Within DFT-PBEsol, HfTa₃V₈ (space group P3m1, no. 156) is found to have an electronic density of states near the Fermi level (within about 0.4 eV) of 1.163 states/eV per atom, a G_Hill of 39.29 GPa, a Young's modulus (Voigt–Reuss–Hill average) of 110.6 GPa, a c11 of 252.1 GPa, a c12 of 180.4 GPa and a c13 of 162.8 GPa.

Within DFT-r2SCAN, Cr_Cd in stannite-type Cu₂CdSiTe₄ (1 in 4) is found to have a substitutional energy of 0.85 eV.

Neutral V_Al (site 1 of 4) in GaAl₄NAs₄ (space group Cm, no. 8) (50-atom cell) was studied in DFT-HSE06, where its computed maximum bandgap in the neighbourhood of the Fermi energy equals 0.476 eV and its computed occupied-unoccupied gap equals 0.000 eV.

Neutral Nb_Ta (site 2 of 4) in Ta₄NbWP₆ (space group Imm2, no. 44) (36-atom cell) was studied in DFT-PBEsol, where its electronic density of states near the Fermi level (within about 0.4 eV) equals 0.239 states/eV per atom.

the Ga₂AlAs₃ (100) surface (space group C2, no. 5) (12.0 Å film) was studied in PET-OMAD-S+D3(BJ) (machine-learned potential), where its E_surf equals 1.00 J/m².

Within HSE12s, AgGa2Al5 (space group C2/m) is found to have an electronic density of states near the Fermi level (within about 0.4 eV) of 0.306 states/eV per atom.

Within HSEsol, the Pd₃Sb₂ (010) surface (space group Ibam, no. 72) (21.7 Å film) is found to have an E_vac − EF of 4.64 eV.

FePt₄Pd (space group P4/mmm, no. 123) was studied in MACE-MPA-0 (machine-learned potential), where its c44 equals 87.21 GPa, its Poisson's ratio (Hill) equals 0.354, its speed of sound (longitudinal, polycrystalline) equals 4.362 km s⁻¹, its vt (polycrystal) equals 2.071 km s⁻¹ and its elastic-constant Debye temperature TD equals 280.6 K.

Within DFT-PBEsol, Ir_Pt in PtPd₆Au (space group P4/mmm, no. 123) (1 in 4) is found to have an electronic density of states near the Fermi level (within about 0.4 eV) of 1.522 states/eV per atom.

the Pd₈CuIn₂ (100) surface (space group C2/m, no. 12) (6.7 Å film) was studied in DFT-PBEsol, where its electronic density of states near the Fermi level (within about 0.2 eV) equals 0.717 states/eV per atom.

CsRbAuP (space group Ama2, no. 40) was studied in r²SCAN+D4, where its cell volume per atom equals 32.9 Å³/atom.

Within DFT-r2SCAN, Hf_Zr in SrZrP₂O₈ (space group P1̄, no. 2) (1 in 4) is found to have an a-axis length of 5.142 angstrom, a lattice constant b of 7.747 angstrom, a lattice parameter c of 7.904 angstrom, an average distance from the dopant site to its 7 nearest neighbors of 2.136 angstrom and a volumetric strain based on volume per atom of -0.210 %.

Within TASK, KHgTlTe (space group F4̄3m, no. 216) is found to have a hole effective mass mh* harmonically averaged over directions of 1.702 m0.

Mg₂GeO₄ (space group Fd3̄m, no. 227) was studied in DFT-HSE06, where its enthalpy of formation equals -2.48 eV/atom.

stannite Cu₂ZnSnS₄ was studied in DFT-HSE06, where its computed maximum bandgap in the neighbourhood of the Fermi energy equals 1.176 eV and its computed occupied-unoccupied gap equals 1.176 eV.

Within DFT-r2SCAN, the (10-10) surface of HfCrP (space group P-62m) (17.0 Å film) (remark: doubtful) is found to have an E_vac − EF of 4.01 eV.